{"formula": "ordered AlP0.75As0.25", "sg": "Amm2", "case": "(010) biaxial strain, ε = -1.5%", "xc": "HSE06", "calculated smallest direct gap [eV]": 1.938}
{"formula": "ordered RbAu3Se1.5S0.5", "sg": "Cm", "xc": "PET-MAD-S 1.6 (machine-learned potential)", "heat of formation [eV per atom]": -0.50}
{"formula": "Cd2GeSiAs4", "sg": "I-42m", "xc": "LDA", "remark": "without LO-TO splitting", "highest-frequency Γ mode without LO–TO splitting [cm-1]": 379}
{"formula": "ordered K0.5Li0.5TlO", "sg": "Cm", "xc": "r2SCAN+D3(BJ)-ATM", "average volume per atom [Å³ per atom]": 20.9}
{"formula": "Ga2ZnCa", "sg": "Cmcm", "xc": "r2SCAN+rVV10", "heat of formation [eV per atom]": -0.41}
{"formula": "ordered MgSnP1.5As0.5", "sg": "C2", "xc": "PBEsol+D3(BJ)", "S-wave velocity of the polycrystalline material [km/s]": 2.517, "Debye temperature (elastic) [K]": 288.2}
{"formula": "CuAl", "sg": "Pm-3m", "case": "+1.6% biaxial strain in the (001) plane", "xc": "HISS", "mean density of states in a window of roughly ±0.2 eV centred on EF [states/eV per atom]": 0.246, "average band velocity magnitude at EF [10⁵ m/s]": 9.626, "direction-averaged in-plane stress σip (positive for tension) [GPa]": -0.091}
{"formula": "Ga2VNb3C2", "sg": "P3m1", "xc": "SevenNet-0 (machine-learned potential)", "C44 [GPa]": 53.07, "ν_VRH": 0.368, "longitudinal wave velocity of the polycrystalline aggregate [km/s]": 5.645, "S-wave velocity of the polycrystalline material [km/s]": 2.582, "Debye temperature (elastic) [K]": 357.9}
{"formula": "ordered CaSn0.5Ge0.5Te2", "sg": "P2/m", "xc": "r²SCAN", "me* [m_0]": 0.23}
{"formula": "AlSc2YN4", "sg": "R-3m", "xc": "PBEsol", "bulk modulus B0 [GPa]": 205}
{"formula": "Y3SbTe2", "sg": "P-3m1", "xc": "SCAN", "heat of formation [eV per atom]": -1.44}
{"formula": "TlBa2IO6", "sg": "R-3", "xc": "PBEsol", "me* [m_0]": 0.60}
{"formula": "Ru2MoTi3", "sg": "Cmmm", "xc": "HSE06", "average volume per atom [Å³ per atom]": 14.6}
{"formula": "Rh5Mo3", "sg": "Amm2", "xc": "N12", "heat of formation [eV per atom]": -0.22}
{"formula": "InAsO4", "sg": "I4_1/amd", "xc": "MS0", "average volume per atom [Å³ per atom]": 12.3}
{"formula": "Hg4MgZnSe4Te2", "sg": "C222", "xc": "revPBE0", "calculated bandgap [eV]": 1.10}